We ran mBEEF on monoclinic GaScY$_{2}$C$_{2}$O$_{2}$ [P2/m] (remark: doubtful: it includes the strain energy of another functional's geometry) and found that its mixing enthalpy with respect to R-3m YScCO and R-3m YGaCO is 38.74 meV/atom.